First-principles data

crystal  space group  system  method  remark  result
SrMg7O8  P3m1  -  r²SCAN  without LO-TO splitting  top zone-centre optical mode 599 cm-1
MgRb2GeTe4  #121  -  GGA-PBEsol  -  elastic stiffness coefficient c13 8.54 GPa; elastic stiffness coefficient c33 47.11 GPa; elastic stiffness coefficient c44 7.54 GPa; ν_VRH 0.279; polycrystalline longitudinal elastic wave velocity vl 2.545 km/s; polycrystalline transverse sound velocity 1.410 km/s
CoNi4  Immm  -  MACE-MPA-0 (machine-learned potential)  -  ΔEf 0.00 eV/atom
ZrGeO4 (zirconium orthogermanate)  #141  +0.5% biaxial strain in the (001) plane  rigid-ion Morse (force field)  -  total energy per atom referenced to zero strain 0.911 meV per atom; direction-averaged in-plane stress σip (positive for tension) 2.457 GPa
W2Ti2S7Se  P3m1  +3% biaxial strain in the (0001) plane  GFN1-xTB (tight binding)  doubtful: it relaxed to a cell whose proportions differ from the given one's by over 8%  D(E) averaged from about 0.4 eV below to about 0.4 eV above EF 0.582 states/eV per atom; total energy per atom referenced to zero strain 17.95 meV per atom; direction-averaged in-plane stress σip (positive for tension) 5.221 GPa
MgBi2F8  C2/m  -  r2SCAN+D3(BJ)  -  atomic volume 14.1 Å³/atom
CaMg6Sc  P-6m2  -  PET-OMat-S (machine-learned potential)  -  elastic stiffness coefficient c44 18.46 GPa; ν_VRH 0.280; polycrystalline longitudinal elastic wave velocity vl 5.449 km/s; polycrystalline transverse sound velocity 3.010 km/s; Debye temperature from elastic constants 343.3 K
CuCeOSe  #129  -  GGA-PBEsol  -  D(E) averaged from about 0.2 eV below to about 0.2 eV above EF 1.553 states/eV per atom; spin polarization near EF 97.26 %; polycrystalline shear modulus in the Voigt-Reuss-Hill approximation 39.50 GPa; VRH-averaged elastic modulus E 102.7 GPa; elastic stiffness coefficient c11 169.2 GPa; elastic stiffness coefficient c12 49.25 GPa